1. YRu2P2 [I4/mmm], r2SCAN structure: PBEsol + Boltzmann transport with a constant mean free path (remark: the same calculation in r2SCAN missed its lab check) ordinary low-field Hall coefficient R_H for B ∥ a at 295 K (negative for electrons) 4.81 ×10⁻¹⁰ m³/C, 295 K low-field ordinary Hall coefficient (B along c, electrons negative, holes positive) 2.44 ×10⁻¹⁰ m³/C, directional mean of the ordinary Hall coefficient for ω_cτ ≪ 1 at 295 K (R_H < 0 for electrons) 4.02 ×10⁻¹⁰ m³/C
2. RuSn2 [I4/mcm], geometry optimized at the r²SCAN level: LAK + Boltzmann transport with a constant relaxation time (remark: the same calculation in r2SCAN missed its lab check on Hall coefficients for a constant mean free path; a component's sign depends on the scattering that is assumed) ordinary low-field Hall coefficient R_H for B ∥ a at 295 K (negative for electrons) 2.28 ×10⁻¹⁰ m³/C, 295 K low-field ordinary Hall coefficient (B along c, electrons negative, holes positive) 0.879 ×10⁻¹⁰ m³/C, directional mean of the ordinary Hall coefficient for ω_cτ ≪ 1 at 295 K (R_H < 0 for electrons) 1.81 ×10⁻¹⁰ m³/C
3. Ca2AgSi3 [Fmmm], relaxed using the r2SCAN functional, a the shortest axis and c the longest: PBEsol + Boltzmann transport with a constant mean free path (remark: the same calculation in r2SCAN missed its lab check; the mean Hall coefficient's sign depends on the scattering that is assumed; so anisotropic that a polycrystal's value can lie far from the mean) ordinary low-field Hall coefficient R_H for B ∥ a at 295 K (negative for electrons) -1.44 ×10⁻¹⁰ m³/C, weak-field ordinary Hall coefficient at 295 K with the magnetic field along the b axis -18.9 ×10⁻¹⁰ m³/C, 295 K low-field ordinary Hall coefficient (B along c, electrons negative, holes positive) 7.55 ×10⁻¹⁰ m³/C, directional mean of the ordinary Hall coefficient for ω_cτ ≪ 1 at 295 K (R_H < 0 for electrons) -4.27 ×10⁻¹⁰ m³/C
4. NbNiB2 [Pnma], r2SCAN-relaxed structure, b < a < c: r2SCAN + Boltzmann transport with a constant relaxation time (remark: this method missed its lab check on Hall coefficients for a constant mean free path; so anisotropic that a polycrystal's value can lie far from the mean) ordinary low-field Hall coefficient R_H for B ∥ a at 295 K (negative for electrons) -12.1 ×10⁻¹⁰ m³/C, weak-field ordinary Hall coefficient at 295 K with the magnetic field along the b axis 3.86 ×10⁻¹⁰ m³/C, 295 K low-field ordinary Hall coefficient (B along c, electrons negative, holes positive) 0.741 ×10⁻¹⁰ m³/C, directional mean of the ordinary Hall coefficient for ω_cτ ≪ 1 at 295 K (R_H < 0 for electrons) -2.51 ×10⁻¹⁰ m³/C
5. ScNi4Sn [F-43m], geometry optimized at the r²SCAN level: HSE06 + Boltzmann transport with a constant mean free path (remark: the same calculation in r2SCAN missed its lab check) weak-field ordinary Hall coefficient at 295 K 1.62 ×10⁻¹⁰ m³/C
6. BaPtSb [P-6m2], geometry optimized at the r²SCAN level: LAK + Boltzmann transport with a constant mean free path (remark: the same calculation in r2SCAN missed its lab check; without dispersion, so weakly bound layers or chains may lie too far apart; so anisotropic that a polycrystal's value can lie far from the mean) ordinary low-field Hall coefficient R_H for B ∥ a at 295 K (negative for electrons) 7.21 ×10⁻¹⁰ m³/C, 295 K low-field ordinary Hall coefficient (B along c, electrons negative, holes positive) 5.64 ×10⁻¹⁰ m³/C, directional mean of the ordinary Hall coefficient for ω_cτ ≪ 1 at 295 K (R_H < 0 for electrons) 6.69 ×10⁻¹⁰ m³/C
7. LaRhIn5 [P4/mmm], geometry optimized at the r²SCAN level: PBEsol + Boltzmann transport with a constant relaxation time (remark: the same calculation in r2SCAN missed its lab check on Hall coefficients for a constant mean free path) ordinary low-field Hall coefficient R_H for B ∥ a at 295 K (negative for electrons) 0.854 ×10⁻¹⁰ m³/C, 295 K low-field ordinary Hall coefficient (B along c, electrons negative, holes positive) -3.70 ×10⁻¹⁰ m³/C, directional mean of the ordinary Hall coefficient for ω_cτ ≪ 1 at 295 K (R_H < 0 for electrons) -0.664 ×10⁻¹⁰ m³/C
8. tetragonal palladium oxide [P4_2/mmc], geometry optimized at the r²SCAN level: LAK + Boltzmann transport with a constant relaxation time (remark: the same calculation in r2SCAN missed its lab check on Hall coefficients for a constant mean free path; it has a gap, or nearly one, in some functional, so may be no metal; the mean Hall coefficient's sign depends on the scattering that is assumed) ordinary low-field Hall coefficient R_H for B ∥ a at 295 K (negative for electrons) -23.7 ×10⁻¹⁰ m³/C, 295 K low-field ordinary Hall coefficient (B along c, electrons negative, holes positive) 47.2 ×10⁻¹⁰ m³/C, directional mean of the ordinary Hall coefficient for ω_cτ ≪ 1 at 295 K (R_H < 0 for electrons) -0.047 ×10⁻¹⁰ m³/C
9. SrPtSb [P-6m2], geometry optimized at the r²SCAN level: r2SCAN with spin–orbit coupling + Boltzmann transport with a constant mean free path (remark: the same calculation in r2SCAN missed its lab check; without dispersion, so weakly bound layers or chains may lie too far apart; so anisotropic that a polycrystal's value can lie far from the mean) ordinary low-field Hall coefficient R_H for B ∥ a at 295 K (negative for electrons) 3.50 ×10⁻¹⁰ m³/C, 295 K low-field ordinary Hall coefficient (B along c, electrons negative, holes positive) 4.29 ×10⁻¹⁰ m³/C, directional mean of the ordinary Hall coefficient for ω_cτ ≪ 1 at 295 K (R_H < 0 for electrons) 3.76 ×10⁻¹⁰ m³/C
10. B19 MoRh [Pmma], r2SCAN structure, axes b < a < c: LAK + Boltzmann transport with a constant relaxation time (remark: the same calculation in r2SCAN missed its lab check on Hall coefficients for a constant mean free path; the lattice has imaginary phonons at 295 K in one or more functionals) ordinary low-field Hall coefficient R_H for B ∥ a at 295 K (negative for electrons) 1.78 ×10⁻¹⁰ m³/C, weak-field ordinary Hall coefficient at 295 K with the magnetic field along the b axis 2.31 ×10⁻¹⁰ m³/C, 295 K low-field ordinary Hall coefficient (B along c, electrons negative, holes positive) 0.844 ×10⁻¹⁰ m³/C, directional mean of the ordinary Hall coefficient for ω_cτ ≪ 1 at 295 K (R_H < 0 for electrons) 1.64 ×10⁻¹⁰ m³/C
11. Lu5Tl3 [P63/mcm], r2SCAN structure: PBEsol + Boltzmann transport with a constant relaxation time (remark: the same calculation in r2SCAN missed its lab check on Hall coefficients for a constant mean free path; the mean Hall coefficient's sign depends on the scattering that is assumed) ordinary low-field Hall coefficient R_H for B ∥ a at 295 K (negative for electrons) -7.98 ×10⁻¹⁰ m³/C, 295 K low-field ordinary Hall coefficient (B along c, electrons negative, holes positive) 4.82 ×10⁻¹⁰ m³/C, directional mean of the ordinary Hall coefficient for ω_cτ ≪ 1 at 295 K (R_H < 0 for electrons) -3.71 ×10⁻¹⁰ m³/C
12. Li2Ga [Cmcm], crystal structure from r2SCAN, cell edges c, a, b in order of increasing length: PBEsol + Boltzmann transport with a constant relaxation time (remark: the same calculation in r2SCAN missed its lab check on Hall coefficients for a constant mean free path; a component's sign depends on the scattering that is assumed) ordinary low-field Hall coefficient R_H for B ∥ a at 295 K (negative for electrons) 1.47 ×10⁻¹⁰ m³/C, weak-field ordinary Hall coefficient at 295 K with the magnetic field along the b axis 0.414 ×10⁻¹⁰ m³/C, 295 K low-field ordinary Hall coefficient (B along c, electrons negative, holes positive) 0.216 ×10⁻¹⁰ m³/C, directional mean of the ordinary Hall coefficient for ω_cτ ≪ 1 at 295 K (R_H < 0 for electrons) 0.701 ×10⁻¹⁰ m³/C
13. Ni2Ga [P63/mmc], r2SCAN structure: r2SCAN with spin–orbit coupling + Boltzmann transport with a constant relaxation time (remark: the same calculation in r2SCAN missed its lab check on Hall coefficients for a constant mean free path; the lattice has imaginary phonons at 295 K in one or more functionals; a component's sign depends on the scattering that is assumed; so anisotropic that a polycrystal's value can lie far from the mean) ordinary low-field Hall coefficient R_H for B ∥ a at 295 K (negative for electrons) -0.442 ×10⁻¹⁰ m³/C, 295 K low-field ordinary Hall coefficient (B along c, electrons negative, holes positive) 1.80 ×10⁻¹⁰ m³/C, directional mean of the ordinary Hall coefficient for ω_cτ ≪ 1 at 295 K (R_H < 0 for electrons) 0.306 ×10⁻¹⁰ m³/C
14. LaOs2Si2 [I4/mmm], geometry optimized at the r²SCAN level: PBEsol + Boltzmann transport with a constant relaxation time (remark: the same calculation in r2SCAN missed its lab check on Hall coefficients for a constant mean free path; so anisotropic that a polycrystal's value can lie far from the mean) ordinary low-field Hall coefficient R_H for B ∥ a at 295 K (negative for electrons) 3.79 ×10⁻¹⁰ m³/C, 295 K low-field ordinary Hall coefficient (B along c, electrons negative, holes positive) 5.09 ×10⁻¹⁰ m³/C, directional mean of the ordinary Hall coefficient for ω_cτ ≪ 1 at 295 K (R_H < 0 for electrons) 4.22 ×10⁻¹⁰ m³/C
15. Pd3Ga7 [Im-3m], geometry optimized at the r²SCAN level: PBEsol + Boltzmann transport with a constant mean free path (remark: the same calculation in r2SCAN missed its lab check; the mean Hall coefficient's sign depends on the scattering that is assumed) weak-field ordinary Hall coefficient at 295 K 2.15 ×10⁻¹⁰ m³/C
16. Zr5Pb3 [P63/mcm], r2SCAN structure: LAK + Boltzmann transport with a constant mean free path (remark: the same calculation in r2SCAN missed its lab check; a component's sign depends on the scattering that is assumed) ordinary low-field Hall coefficient R_H for B ∥ a at 295 K (negative for electrons) -2.95 ×10⁻¹⁰ m³/C, 295 K low-field ordinary Hall coefficient (B along c, electrons negative, holes positive) 6.73 ×10⁻¹⁰ m³/C, directional mean of the ordinary Hall coefficient for ω_cτ ≪ 1 at 295 K (R_H < 0 for electrons) 0.274 ×10⁻¹⁰ m³/C
17. Pt3Ga7 [Im-3m], geometry optimized at the r²SCAN level: PBEsol + Boltzmann transport with a constant mean free path (remark: the same calculation in r2SCAN missed its lab check; the mean Hall coefficient's sign depends on the scattering that is assumed) weak-field ordinary Hall coefficient at 295 K 2.66 ×10⁻¹⁰ m³/C
18. AuPb3 [I-42m], geometry optimized at the r²SCAN level: r2SCAN with spin–orbit coupling + Boltzmann transport with a constant relaxation time (remark: the same calculation in r2SCAN missed its lab check on Hall coefficients for a constant mean free path; a component's sign depends on the scattering that is assumed) ordinary low-field Hall coefficient R_H for B ∥ a at 295 K (negative for electrons) -2.01 ×10⁻¹⁰ m³/C, 295 K low-field ordinary Hall coefficient (B along c, electrons negative, holes positive) -2.75 ×10⁻¹⁰ m³/C, directional mean of the ordinary Hall coefficient for ω_cτ ≪ 1 at 295 K (R_H < 0 for electrons) -2.26 ×10⁻¹⁰ m³/C
19. BaPt [P6_3/mmc]: PBEsol + Boltzmann transport with electron-phonon scattering (remark: the same calculation in r2SCAN missed its lab check on Hall coefficients for a constant mean free path) ordinary low-field Hall coefficient R_H for B ∥ a at 295 K (negative for electrons) 18.7 ×10⁻¹⁰ m³/C, 295 K low-field ordinary Hall coefficient (B along c, electrons negative, holes positive) 9.05 ×10⁻¹⁰ m³/C, directional mean of the ordinary Hall coefficient for ω_cτ ≪ 1 at 295 K (R_H < 0 for electrons) 15.5 ×10⁻¹⁰ m³/C, Hall mobility μ_H limited by electron-phonon scattering (T = 295 K, from orientationally averaged quantities) 56 cm²/(V s)
20. Heusler Cu2TiIn, geometry optimized at the r²SCAN level: PBEsol + Boltzmann transport with a constant mean free path (remark: the same calculation in r2SCAN missed its lab check) weak-field ordinary Hall coefficient at 295 K -2.19 ×10⁻¹⁰ m³/C
21. Sc3NiSi3 [C2/m], r2SCAN-relaxed structure, b < a < c: r2SCAN + Boltzmann transport with a constant mean free path (remark: this method missed its lab check) directional mean of the ordinary Hall coefficient for ω_cτ ≪ 1 at 295 K (R_H < 0 for electrons) 3.97 ×10⁻¹⁰ m³/C
22. AuSn2 [Pbca], r2SCAN structure, axes a < b < c: PBEsol + Boltzmann transport with a constant mean free path (remark: the same calculation in r2SCAN missed its lab check; the mean Hall coefficient's sign depends on the scattering that is assumed) ordinary low-field Hall coefficient R_H for B ∥ a at 295 K (negative for electrons) 9.04 ×10⁻¹⁰ m³/C, weak-field ordinary Hall coefficient at 295 K with the magnetic field along the b axis 1.37 ×10⁻¹⁰ m³/C, 295 K low-field ordinary Hall coefficient (B along c, electrons negative, holes positive) -3.68 ×10⁻¹⁰ m³/C, directional mean of the ordinary Hall coefficient for ω_cτ ≪ 1 at 295 K (R_H < 0 for electrons) 2.24 ×10⁻¹⁰ m³/C
23. BaZn2Sn2 [P4/nmm], r2SCAN structure: r2SCAN with spin–orbit coupling + Boltzmann transport with a constant mean free path (remark: the same calculation in r2SCAN missed its lab check; may not be converged; so anisotropic that a polycrystal's value can lie far from the mean) ordinary low-field Hall coefficient R_H for B ∥ a at 295 K (negative for electrons) 8.31 ×10⁻¹⁰ m³/C, 295 K low-field ordinary Hall coefficient (B along c, electrons negative, holes positive) 0.889 ×10⁻¹⁰ m³/C, directional mean of the ordinary Hall coefficient for ω_cτ ≪ 1 at 295 K (R_H < 0 for electrons) 5.83 ×10⁻¹⁰ m³/C
24. Na2CdSn [P6_3/mmc], geometry optimized at the r²SCAN level: r2SCAN with spin–orbit coupling + Boltzmann transport with a constant mean free path (remark: the same calculation in r2SCAN missed its lab check; its Fermi surface is small, so slight doping could change this greatly; so anisotropic that a polycrystal's value can lie far from the mean) ordinary low-field Hall coefficient R_H for B ∥ a at 295 K (negative for electrons) -264 ×10⁻¹⁰ m³/C, 295 K low-field ordinary Hall coefficient (B along c, electrons negative, holes positive) 225 ×10⁻¹⁰ m³/C, directional mean of the ordinary Hall coefficient for ω_cτ ≪ 1 at 295 K (R_H < 0 for electrons) -101 ×10⁻¹⁰ m³/C